Simulation summary

alpha-SnO (P4/nmm), Ag substituting for Sn, 1 in 16; DFT-HSE06 (remark: doubtful: it includes the strain energy of another functional's geometry); substitution energy 1.9 eV
CuInGa4Se8 (P-42m); r²SCAN+rVV10; theoretical widest gap near the Fermi level 0.730 eV; theoretical gap between filled and empty levels 0.730 eV
AlB2-type TiB2, iridium incorporated on the titanium sublattice, 1 in every 8 substituted; DFT-r2SCAN; substitution energy 4.9 eV
Ti2TaB6 (P6/mmm); BEEF-vdW; density of states within about 0.4 eV of the Fermi level 0.228 states/eV per atom
RaCd2P2 (101) surface (I4/mmm), 12.2 Å thin film; sX-LDA; theoretical smallest direct gap 0.824 eV
CdZn3Se2Te2 (R3m); vdW-DF3-opt1; hole mass (harmonic mean over directions) 0.150 m_e
Ba3Fe2ZnO9 (P-3m1), strontium incorporated on the barium sublattice (site 1 of 2), 1 in every 6 substituted; DFT-PBEsol; density of states within about 0.4 eV of the Fermi level 0.305 states/eV per atom; spin polarisation near the Fermi level -17.18 %; net spin moment of the cell 12.29 μB; largest spin moment on one atom 2.308 μB
Co2Ni5Pd (Pm); DFT-PBEsol; density 9.783 g/cm³; mean distance to the nearest neighbour 2.446 Å; lattice constant a 4.299 Å; lattice constant b 2.513 Å; lattice constant c 8.271 Å; β of the conventional cell 100.4 °